Simulation summary

When triclinic C$_{6}$H$_{12}$Bi$_{2}$O$_{8}$ (P$\bar{1}$) is calculated with MS1 (remark: doubtful: it includes the strain energy of another functional's geometry), the formation energy from the elements is -0.5 eV/atom. We ran vdW-DF3-opt1 on orthorhombic Pd$_{3}$B$_{2}$ (Imma) (remark: doubtful: it includes the strain energy of another functional's geometry) and found that its formation energy from the elements is 0.0 eV/atom. We ran vdW-DF3-opt1 on trigonal Ta$_{3}$WTi$_{2}$C$_{6}$ (P$\bar{3}$m1) and found that its formation energy from the elements is -0.7 eV/atom. When triclinic ordered Zn$_{0.5}$Mg$_{0.5}$Se (P1) is calculated with hybrid DFT (HSE06), the formation energy from the elements is -1.1 eV/atom. When triclinic Sn$_{2}$H$_{7}$N$_{3}$O$_{2}$ (P$\bar{1}$) is calculated with SevenNet-l3i5+D3(BJ) (machine-learned potential), the formation energy from the elements is -0.1 eV/atom. We ran DFT-PBEsol on ZrTiCrC (P-6m2) and found that its formation energy from the elements is -0.1 eV/atom. We ran DFT (LDA) on monoclinic MgV$_{2}$O$_{2}$F$_{8}$ (C2/m) (remark: doubtful: it includes the strain energy of another functional's geometry) and found that its formation energy from the elements is -3.3 eV/atom. We ran rMS-RPBEl on RhTi7 (Fm-3m) and found that its formation energy from the elements is -0.1 eV/atom.